Calculated properties

Formula	System	Functional	Remark	Passivation reaction energy (negative if exothermic) exchanging atoms with fcc Al and hcp Hf (Fermi level at mid-gap of monoclinic HfO2) [eV]
an O vacancy with 2 Al in place of 2 Hf beside it near the interface of monoclinic HfO2(001) on amorphous SiO2	0.7 Å into the monoclinic HfO2 from interface 1	HSE	one site in one model; a hybrid's energy for a metal is a doubtful reference; not checked against measurements	3.76